Simulation summary

| compound | case | functional | remark | core-level Ru 3d5/2 binding energy (from the Fermi level, calibrated to one measured line) [eV] | core-level Ru 3d5/2 binding-energy shift (relative to the substrate's own line) [eV] |
|---|---|---|---|---|---|
| Ru(0001), with a quarter layer of O in hcp hollows (2×2) | surface Ru atom (bonded to O and 9 Ru, and to Br of the adsorbate; 1.2 Å below the adsorbate-free surface's top heavy atom; one of 3 alike) beside intact adsorbed HfBr4, coverage 0.99 per nm² | PBEsol ΔSCF on r²SCAN+rVV10 geometries | its lab check passed, but had no case like this; partly dissociated, with a bond stretched by over 18%; a bond of the surface opens | 280.08 | 0.08 |